With BEEF-vdW, we obtain for Fe2Co6H (Fm-3m) (compare: mixture) a formation energy calculated with the BEEF-vdW functional of 0.039 eV/atom, a standard deviation σ_BEEF of the formation energy E_f of 0.015 eV/atom, an ensemble spread of the energy of decomposition into competing phases of 10 meV per atom and a proportion of ensemble members predicting it to be more stable than the competing-phase mixture of 0.00 %.
With BEEF-vdW, we obtain for HoB3 (Pmc21) (compare: mixture) a formation energy calculated with the BEEF-vdW functional of -0.550 eV/atom, a standard deviation σ_BEEF of the formation energy E_f of 0.072 eV/atom, an ensemble spread of the energy of decomposition into competing phases of 11 meV per atom and a proportion of ensemble members predicting it to be more stable than the competing-phase mixture of 0.00 %.